Simulation summary

MACE-MPA-0 (machine-learned potential) gives LaPdMnGe$_{2}$ (space group I$\bar{4}$m2) (P = 20 GPa) a lowest optical phonon at the zone centre (negative if imaginary) of 111.7 cm⁻¹.
HSEsol gives Cu$_{3}$Al (space group Pmm2) a theoretical band gap of 0.00 eV.
RPA@r2SCAN predicts that CaVB$_{4}$ (space group P6/mmm) has a formation energy of -0.45 eV/atom.
PET-OMAD-S (machine-learned potential) predicts that MgZn$_{2}$S$_{3}$ (space group Imm2) has a mean lattice thermal conductivity at 300 K of 15.91 W/(m K) and a mean lattice thermal conductivity at 300 K with a single isotope of each element of 16.44 W/(m K).
GGA-PBEsol gives ScYTa$_{2}$O$_{8}$ (space group P2) (remark: without LO-TO splitting) a highest zone-center phonon of 809 cm-1.
SCAN+rVV10 gives Ir3InAl2 (space group P4/mmm) a formation energy of -0.81 eV/atom.
PET-OMat-S (machine-learned potential) gives Mo$_{2}$Cu$_{3}$Ni (space group P$\bar{6}$m2) a formation energy of 0.26 eV/atom.
PBEsol+SOC gives Mg$_{2}$Y$_{2}$LuIn (space group P$\bar{3}$m1) ((0001)-plane biaxial strain: +1.5%) a density of states within about 0.2 eV of the Fermi level of 0.857 states/eV per atom.
AM05 gives Pb$_{2}$GeSn (space group P3m1) ((0001)-plane biaxial strain: -2.4%) a density of states within about 0.2 eV of the Fermi level of 0.181 states/eV per atom, an energy relative to the unstrained cell of 9.883 meV/atom and a mean in-plane stress, positive in tension of -1.947 GPa.
TM gives BaPdCuGa (space group R3m) (+1.5% biaxial strain in the (0001) plane) a density of states within about 0.2 eV of the Fermi level of 0.631 states/eV per atom, a mean Fermi velocity of 4.846 10⁵ m/s, an energy relative to the unstrained cell of 3.949 meV/atom and a mean in-plane stress, positive in tension of 2.288 GPa.
BLYP gives KBrF$_{2}$ (space group P6$_{3}$/mmc) a formation energy of -1.99 eV/atom.
MACE-MPA-0 (machine-learned potential) predicts that In$_{4}$BiSb$_{3}$ (space group P$\bar{4}$3m) ([001] axis strained uniaxially by +0.8%) (remark: without LO-TO splitting) has a highest zone-center phonon of 168 cm-1.
GGA-PBEsol gives hcp Cd (space group P63/mmc) (-1.5% uniaxial strain along [11-20]) (remark: without LO-TO splitting) a highest zone-center phonon of 114 cm-1.
r²SCAN gives Na2SeS (space group P63mc) an electron effective mass of 0.42 m_e.
DFT-LDA gives La$_{3}$GeS$_{2}$ (space group Immm) a density of states within about 0.4 eV of the Fermi level of 0.393 states/eV per atom.
GGA-PBEsol predicts that Cd$_{7}$HgS$_{8}$ (space group P3m1) has a theoretical band gap of 0.66 eV.
r²SCAN gives La$_{2}$Co$_{4}$Sb$_{3}$As (space group Amm2) a magnetic moment of 0.39 μB/atom.
DFT-LDA gives NiCu$_{2}$Pt (space group P4/mmm) a formation energy of -0.05 eV/atom.
PET-MAD-S 1.6 (machine-learned potential) predicts that lithium gallium selenide (space group P$\bar{4}$m2) has a lowest optical phonon at the zone centre (negative if imaginary) of 80.88 cm⁻¹.
r²SCAN predicts that Cs$_{2}$KRbAu$_{2}$P$_{2}$ (space group Pm) (P = 4 GPa) has a lowest optical phonon at the zone centre (negative if imaginary) of 46.80 cm⁻¹.
optB88-vdW gives WMoSiN (space group Pmm2) a volume of 13.0 Å³/atom.
SevenNet-l3i5 (machine-learned potential) gives Cs$_{3}$Ag$_{2}$I (space group P4/mmm) a lowest optical phonon at the zone centre (negative if imaginary) of 14.27 cm⁻¹.
PET-MAD-S 1.6 (machine-learned potential) predicts that In3Ga2N5 (space group Imm2) has a volume of 13.8 Å³/atom.
SCAN predicts that GaAlB$_{2}$P$_{4}$ (space group Cm) (remark: doubtful: it includes the strain energy of another functional's geometry) has a formation energy of -0.36 eV/atom.
rVV10 gives Li$_{2}$H$_{6}$PtO$_{6}$ (space group P$\bar{3}$) a volume of 7.6 Å³/atom.
GGA-PBEsol gives AcBr$_{2}$I (space group Cmcm) a lattice constant a of 4.716 Å, a lattice constant b of 12.00 Å, a lattice constant c of 9.309 Å, a density of 6.479 g/cm³ and a mean distance to the nearest neighbour of 3.203 Å.
r2SCAN-L gives SrCaO$_{4}$ (space group C2) (ε$_{biax}$ = +3% in the (001) plane, all other strains zero) an energy relative to the unstrained cell of 12.57 meV/atom and a mean in-plane stress, positive in tension of 5.295 GPa.
AM05 gives NbMoN$_{2}$ (space group Pnnm) a density of states within about 0.2 eV of the Fermi level of 0.440 states/eV per atom.
r²SCAN gives CsKNa$_{2}$Te$_{2}$ (space group P4mm) ((110)-plane biaxial strain: +2.4%) (remark: without LO-TO splitting) a highest zone-center phonon of 174 cm-1.
MN12-SX predicts that Sc$_{2}$SiGeO$_{7}$ (space group Cm) ((001)-plane biaxial strain: -2.25%) has a theoretical band gap of 6.82 eV.
rVV10 gives Y$_{2}$GeBrCl (space group C2/m) a formation energy of -1.70 eV/atom.
rVV10 predicts that ZrSnPtS$_{6}$ (space group Cm) has a bulk modulus of 39 GPa.